formula & symmetry & theory & resistivity rise at 300 K [% per K] & resistivity at 77 K [μΩ cm] & resistivity of 8nm wire along best of three axes at 300 K [μΩ cm] & current weighted mean free path at 300 K [nm] & Drude lifetime at 300 K [fs] & electronic thermal conductivity by Wiedemann Franz at 300 K [W/(m K)] \\
\hline
Nb & - & r2SCAN & 0.35 & 3.4 & 25 & 2.4 & 3.0 & 38 \\
B2 LaMg & Pm-3m & r2SCAN & 0.35 & 12 & 69 & 3.0 & 6.4 & 12 \\